Simulation summary

gas-phase electron-impact dissociative ionization e + Mo(C<sub>6</sub>H<sub>6</sub>)(CO) → Mo(CO)⁺ + C<sub>6</sub>H<sub>6</sub> + 2e by PBE0-D3(BJ)//ωB97X-D3(BJ) (remark: not checked against measurements) => reaction threshold energy from thermochemistry at 0 K 9.01 eV
gas-phase dissociative electron attachment e⁻ + AlMe(OSiMe3) → AlMe + OSiMe3⁻ by CCSD(T)//ωB97X-D3(BJ) (remark: not checked against measurements) => reaction threshold energy from thermochemistry at 0 K 1.22 eV
the gas-phase dissociative electron attachment e⁻ + Ir(acac)2 → Ir(acac)⁻ + acac, acac: acetylacetonato by r2SCAN-D4//ωB97X-D3(BJ) (remark: not checked against measurements; a ground state's spin is unsure) => reaction threshold energy from thermochemistry at 0 K 4.41 eV
H-loss channel forming GeH(SiH<sub>3</sub>)⁻ in DEA to gaseous GeH<sub>2</sub>(SiH<sub>3</sub>) by B2GP-PLYP-D3(BJ)//ωB97X-D3(BJ) (remark: not checked against measurements) => reaction threshold energy from thermochemistry at 0 K 1.00 eV
dissociative (e,2e) ionization of gas-phase NiCl(NH<sub>2</sub>) to NH<sub>2</sub>⁺ and neutral NiCl by CCSD(T)//ωB97X-D3(BJ) (remark: not checked against measurements) => reaction threshold energy from thermochemistry at 0 K 14.41 eV
gas-phase dissociative electron attachment e⁻ + NEtMe2 → (CH3)2NCHCH3⁻ + H, parent molecule: ethyldimethylamine by ωB97M-V//ωB97X-D3(BJ) (remark: not checked against measurements) => reaction threshold energy from thermochemistry at 0 K 4.19 eV
reaction RhOCl<sub>2</sub>(g) + e⁻ → RhOCl⁺(g) + Cl⁻(g) + e⁻ by CCSD(T)//ωB97X-D3(BJ) (remark: not checked against measurements; some of this molecule's thresholds have a large triples correction; a ground state's spin is unsure; spin-contaminated) => reaction threshold energy from thermochemistry at 0 K 9.31 eV
gas-phase ion-pair formation e⁻ + TiCl3(OPh) → TiCl3⁻ + OPh⁺ + e⁻ by ωB97M-V//ωB97X-D3(BJ) (remark: not checked against measurements; far from the other functionals) => reaction threshold energy from thermochemistry at 0 K 9.42 eV
the gas-phase ion-pair formation e⁻ + Fe(CO) → Fe⁻ + CO⁺ + e⁻ by PBE0-D3(BJ)//ωB97X-D3(BJ) (remark: not checked against measurements; a ground state's spin is unsure; the neutral has a lower form) => reaction threshold energy from thermochemistry at 0 K 14.30 eV
gas-phase reaction e + AcOH → OAc + H⁺ + 2e, parent molecule: acetic acid by PBE0-D3(BJ)//ωB97X-D3(BJ) => reaction threshold energy from thermochemistry at 0 K 18.06 eV
the gas-phase ion-pair formation e⁻ + WO2I2 → WOI2⁺ + O⁻ + e⁻ by PBE0-D3(BJ)//ωB97X-D3(BJ) (remark: not checked against measurements) => reaction threshold energy from thermochemistry at 0 K 13.66 eV
gas-phase electron-impact dissociative ionization e + Rh(OH)<sub>2</sub> → Rh(OH)⁺ + OH + 2e by CCSD(T)//ωB97X-D3(BJ) (remark: not checked against measurements; a ground state's spin is unsure) => reaction threshold energy from thermochemistry at 0 K 11.76 eV